Simulation summary

According to HSE, an added Cu atom (bonded to 5 O at 1.94 to 2.09 Å; 2.3 Å into the amorphous InGaZnO4 from the interface) at Cu on Ga's site with added H (charge 0; spin moment 1 μB; 1.6 Å into the amorphous InGaZnO4 from the interface) in a stack of bilayer of a-Al2O3 on top of a-InGaZnO4 (remark: one small model of the interface) has a ground-state IAO charge of Cu of 1.30 e.